DFT-r2SCAN run on (100)-oriented orthorhombic MoPtNi surface [#44], 5.4 Å thick film (remark: doubtful: it includes the strain energy of another functional's geometry) finished: surface energy = 2.43 J/m²
SevenNet-l3i5+D3(BJ) (machine-learned potential) run on LaSiGeTaO8 [I-4m2], (100) surface, 6.9 Å film finished: surface energy = 0.85 J/m²